DFT results

We ran rSCAN on Ca2In2S5 in P-3m1 and found that its hole mass (harmonic mean over directions) is 0.746 m_e.
We ran mTASK on ZnGeWO₆ in P3̄1c and found that its hole mass (harmonic mean over directions) is 1.607 m_e.
When Cd₄ZnHgS₆ in Cm is calculated with DFT-LDA, the hole mass (harmonic mean over directions) is 0.242 m_e and the energy of mixing from Cd2HgS3 and Cd2ZnS3 in the Imm2 structure is 2.483 meV/atom.
When Ga₄Al₃InAs₆Sb₂ in Cm is calculated with r2SCAN meta-GGA, the hole mass (harmonic mean over directions) is 0.156 m_e and the energy of mixing from Ga2Al2As3Sb and Ga2In2As3Sb in the Cmm2 structure is 6.166 meV/atom.
When RbCaF₃ in P4/mbm is calculated with r2SCAN meta-GGA (remark: doubtful), the hole mass (harmonic mean over directions) is 4.163 m_e.
When K₂Al₂SeSTe₂ in C2 is calculated with MGGAC, the hole mass (harmonic mean over directions) is 1.214 m_e.
When K₄Ag₃AuC₈ in Fmmm is calculated with rMS-RPBEl (remark: doubtful), the hole mass (harmonic mean over directions) is 0.960 m_e.
When MnS6F2 in C2/m is calculated with r2SCAN+D3(BJ) (remark: not the ground state; doubtful), the hole mass (harmonic mean over directions) is 3.187 m_e.
When MgZrSe₂ in P6₃/mmc is calculated with HISS (remark: doubtful), the hole mass (harmonic mean over directions) is 0.325 m_e.
We ran AM05 on gamma-Mg₂GeO₄ and found that its hole mass (harmonic mean over directions) is 0.916 m_e.
We ran DFT (PBEsol) on LaBi₂Sn₃O₆Br₃ in Cm and found that its hole mass (harmonic mean over directions) is 1.128 m_e and its energy of mixing from LaSnO2Br and BiSnO2Br in the Fmm2 structure is -3.642 meV/atom.
We ran DFT (PBEsol) on Fr2NaInF6 in Fm-3m (remark: doubtful) and found that its hole mass (harmonic mean over directions) is 1.992 m_e.
When Zn₂PAt in I4̄2d is calculated with mBEEF, the hole mass (harmonic mean over directions) is 0.274 m_e.
When PbGeN₆Br₂ in Pm is calculated with DFT-LDA (remark: doubtful), the hole mass (harmonic mean over directions) is 2.005 m_e.
We ran r2SCAN+rVV10 on At₂Br in C2 (remark: doubtful) and found that its hole mass (harmonic mean over directions) is 1.392 m_e.
We ran TASK on AlSb in P42/mnm and found that its hole mass (harmonic mean over directions) is 0.355 m_e. Experiment gives AlSb (F-43m) a hole mass of 0.4 m_e (mean value).
We ran DFT (PBEsol) on Be2In4SiGeN8 in Amm2 and found that its hole mass (harmonic mean over directions) is 0.325 m_e and its energy of mixing from BeIn2SiN4 and BeIn2GeN4 in the I-42m structure is 3.092 meV/atom.
When InGa₂AlAs₄ in C2 is calculated with DFT (PBEsol), the hole mass (harmonic mean over directions) is 0.092 m_e and the energy of mixing from In3AlAs4 and Ga3AlAs4 in the I-42m structure is 5.964 meV/atom.
We ran r2SCAN+D3(BJ) on an atomically thin sheet of LiScI₄ in C2/m (1 layer) (remark: doubtful) and found that its hole mass (harmonic mean over directions) is 0.722 m_e.
When Ba₂ZnNAs in P2₁/m is calculated with r2SCAN+D3(BJ)-ATM+SOC, the hole mass (harmonic mean over directions) is 0.314 m_e.
When an atomically thin sheet of AlPSiS in P3m1 (1 layer) is calculated with r2SCAN+D3(BJ)-ATM, the hole mass (harmonic mean over directions) is 2.365 m_e.
When an atomically thin sheet of Zr₂TiS₄Se₂ in Cm (2 layers) is calculated with r2SCAN+D3(BJ) (remark: doubtful), the hole mass (harmonic mean over directions) is 0.216 m_e.
We ran r2SCAN meta-GGA on Rb₂CaCl₂I₂ in I4/mmm and found that its hole mass (harmonic mean over directions) is 1.362 m_e.
When LiAgSO4 in I-4 is calculated with MS0 (remark: doubtful), the hole mass (harmonic mean over directions) is 8.086 m_e.